Simulation summary

ordered Mg₀.₅Zn₀.₅O [P3m1], (112̄0) face, 4.9 Å film
functional: PBEsol+D3
valence band maximum below the vacuum level: 5.39 eV

Hg4ZnTe5 [R3m], (11-20) surface, 6.8 Å film
functional: LDA
valence band maximum below the vacuum level: 5.15 eV

MgHf₂O₅ [Cmcm], (001) face, 10.4 Å film
functional: r²SCAN
valence band maximum below the vacuum level: 5.64 eV

galena (lead sulfide), (001) face, 12.0 Å film
functional: GGA-PBEsol
valence band maximum below the vacuum level: 4.42 eV
lab value: PbS (Fm-3m): ionisation energy = 5 eV (photoemission threshold)